Si$_3$N$_4$ capped with SiO$_2$, N atom (bonded to 3 Si at 1.75 to 1.76 Å; 4.8 Å from the defect's centre; 5.0 Å into the amorphous Si3N4 from the other interface) at an N vacancy (charge -3; 6.2 Å into the amorphous Si3N4 from the interface) in a stack / HSE06 ΔSCF (remark: atoms' shifts narrowly missed their lab check; one small model of the interface; not converged with the cell's size) / core-level shift (CLS) of N 1s from its mean binding energy inside the pristine (defect-free) amorphous Si$_3$N$_4$: -1.13 eV
hydroxylated bixbyite In2O3(111), with 3.4 bridging OH per nm², N atom (in C12H33HfN4; bonded to 2 C and Hf; N-C 1.45 to 1.46 Å, N-Hf 2.07 Å; one of 2 alike) of reacted Hf(NEtMe)4 (turned into C12H33HfN4 (with H from the slab, on O)), coverage 0.56 per nm² / HSE06 ΔSCF on r²SCAN+rVV10 geometries (remark: not checked against measurements; other products may be lower) / E$_B$(N 1s) − E$_B$(N 1s of N bonded to 2 C and one Hf in gaseous TEMAH): -0.53 eV
wurtzite GaN (P63mc), Ca on Ga's site next to a vacancy of N, charge +2, atom: N with 3 Ga at 1.90 Å and 1 Ca at 2.22 Å, 2.2 Å from the defect / PBEsol ΔSCF on r²SCAN geometries (remark: such values missed their lab check) / N 1s core-level shift (CLS) referenced to the ideal bulk crystal: -0.21 eV
hydroxylated m-HfO$_2$(-111) with 2.3 terminal OH, 2.3 bridging OH and 2.3 H$_2$O per nm², N atom (in C4H12NSi; bonded to 2 C and Si, and to Hf of the surface) of the adsorbed product of the step O-H* + SiH2(NEt2)2 → O-SiH2(NEt2)* + HNEt2, coverage 0.76 per nm² / HSE06 ΔSCF on r²SCAN+rVV10 geometries (remark: not checked against measurements; the product may have lower forms) / ΔBE(N 1s) relative to N bonded to 2 C and Si in vapor-phase SiH2(NEt2)2: 0.03 eV
uncovered (0001) face of cobalt, N atom (bonded to 3 C, and to Co of the surface) of intact adsorbed NMe3, coverage 1.19 per nm² / PBEsol ΔSCF on r²SCAN+rVV10 geometries (remark: not checked against measurements) / core-level N 1s binding-energy shift (relative to N bonded to 3 C in gaseous NMe3, after adding the adsorbate-free surface's work function): 0.25 eV
bare, unpassivated NiSi(010) (space group No. 62, Pnma setting, b shortest), N atom (bonded to 2 C and Hf, and to Ni of the surface) of intact adsorbed Hf(NEtMe)4, coverage 0.44 per nm² / r²SCAN ΔSCF on r²SCAN+rVV10 geometries (remark: not checked against measurements; the thin slab distorts; the surface is metastable, as it has a lower form) / core-level N 1s binding-energy shift (relative to N bonded to 2 C and Hf in gaseous Hf(NEtMe)4, after adding the adsorbate-free surface's work function): 0.72 eV / initial-state part of the N 1s shift (relative to N bonded to 2 C and Hf in gaseous Hf(NEtMe)4, after adding the adsorbate-free surface's work function): 2.84 eV / final-state (screening) part of the N 1s shift (relative to N bonded to 2 C and Hf in gaseous Hf(NEtMe)4, after adding the adsorbate-free surface's work function): -2.12 eV
uncovered (111) face of copper, N atom (bonded to 2 C and Si, and to Cu of the surface) of intact adsorbed SiH2(NEt2)2, coverage 0.67 per nm² / RPBE ΔSCF on r²SCAN+rVV10 geometries (remark: not checked against measurements) / core-level N 1s binding-energy shift (relative to N bonded to 2 C and Si in gaseous SiH2(NEt2)2, after adding the adsorbate-free surface's work function): -0.20 eV
slab of GaN with Si$_3$N$_4$-covered polar faces, N atom (bonded to 3 Si at 1.74 to 1.87 Å; 3.5 Å from the defect's centre; 3.7 Å into the amorphous Si3N4 from the interface at the Ga face (0001) of GaN) at an N vacancy (charge -1; 5.3 Å into the amorphous Si3N4 from the interface at the N face (000-1) of GaN) in a stack / HSE06 ΔSCF (remark: atoms' shifts narrowly missed their lab check; one small model of the interface) / ΔE$_B$(N 1s) relative to the same atom in the defect-free system: -0.35 eV
bare (0001) surface of α-Al$_2$O$_3$, N atom (bonded to 2 C and Ta) of intact adsorbed Ta(NtBu)(NEt2)3, coverage 0.73 per nm² / r²SCAN ΔSCF on r²SCAN+rVV10 geometries (remark: not checked against measurements; partly dissociated, with a bond stretched by over 18%) / N 1s chemical shift referenced to N bonded to 2 C and Ta in gaseous tert-butylimidotris(diethylamido)tantalum: 0.39 eV / initial-state part of the N 1s shift (relative to N bonded to 2 C and Ta in gaseous Ta(NtBu)(NEt2)3): 1.25 eV / final-state (screening) part of the N 1s shift (relative to N bonded to 2 C and Ta in gaseous Ta(NtBu)(NEt2)3): -0.86 eV
slab of Al$_{0.25}$Ga$_{0.75}$N with Si$_3$N$_4$-covered polar faces, N atom (bonded to 2 Al at 1.76 to 1.83 Å and 1 Ga at 1.89 Å; 2.8 Å from the defect's centre; 1.2 Å into the Al0.25Ga0.75N from the interface at the N face (000-1) of Al0.25Ga0.75N) at an N vacancy (charge +3; 3.3 Å into the Al0.25Ga0.75N from the interface at the N face (000-1) of Al0.25Ga0.75N) in a stack / PBEsol ΔSCF on HSE06 geometries (remark: atoms' shifts narrowly missed their lab check; one small model of the interface; not converged with the cell's size) / ΔE$_B$(N 1s) relative to the same atom in the defect-free system: -0.66 eV / N 1s initial-state shift referenced to the same atom without the defect: -0.55 eV
clean (0001) surface of β-Si$_3$N$_4$, N atom (in C5H16NSi2; bonded to H and 2 Si, and to Si of the surface; donating an H bond to N) of reacted SiMe3(NHSiMe3) (split into C5H16NSi2 (on N and Si) and CH3 (on Si)), coverage 0.67 per nm² / PBEsol ΔSCF on r²SCAN+rVV10 geometries (remark: not checked against measurements; the surface is metastable, as it has a lower form; other products may be lower) / ΔBE(N 1s) relative to N bonded to H and 2 Si in gas-phase SiMe3(NHSiMe3): 1.37 eV
bare w-ZnO(10-10), N atom (in C4H13N2Si; bonded to 2 C and Si, and to Zn of the surface) of the adsorbed product of the step SiH(NMe2)3 → SiH(NMe2)2* + NMe2*, coverage 0.75 per nm² / PBEsol ΔSCF on r²SCAN+rVV10 geometries (remark: not checked against measurements; the product may have lower forms) / N 1s XPS chemical shift vs. gas-phase SiH[N(CH3)2]3 (N bonded to 2 C and Si): 1.19 eV